| crystal | space group | system | theory | result |
|---|---|---|---|---|
| tetragonal PTO | P4mm, No. 99 | Mn-for-Ti substitution | r²SCAN | QTAIM charge of the Mn atom with the defect in the +1 charge state 2.02 e; QTAIM charge of the Mn atom with the defect in the 0 charge state 1.96 e; QTAIM charge of the Mn atom with the defect in the -1 charge state 1.80 e; QTAIM charge of the Mn atom with the defect in the -2 charge state 1.51 e |
| rutile GeO2 | P42/mnm | Mn on Ge's site | r²SCAN | QTAIM charge of the Mn atom with the defect in the 0 charge state 2.06 e |